- a-HfO2 with a surface OH coverage of 6.7 per nm², reaction HfCl4 → HfCl3* + Cl* at a full inhibitor layer of isopropanol (bound by iPrOH + OH* → C3H7O* + H2O; 5.0 per nm²), 1.19 nm² supercell: rev-vdW-DF2//r2SCAN+rVV10 (remark: not checked against measurements; includes a rearrangement of the surface; one patch of a glass that a learned potential made; other bonds change too) reaction energy with the products still adsorbed, referenced to the separated reactants -0.58 eV